Computed values

LDA run on In2NbTi3N2 (P3m1) finished: density = 7.35 g/cm³, energy above competing phases = 17 meV/atom, states at Fermi level = 0.56 per eV per atom
the study of a defect in HSE06 (with r²SCAN's lattice and size correction) run on CaTiGeO5 (C2/c), Ta on Ti's site finished: defect's donor level by HSE06, below the conduction-band bottom = 0.35 eV, defect's deepest level by HSE06, from the nearer band edge = 0.35 eV
r²SCAN run on YSc2N3 (C2/m), (131) surface finished: ionization potential = 3.46 eV
r²SCAN run on GaRh2Ge2(02-21) slab (P-3m1) finished: work function = 4.46 eV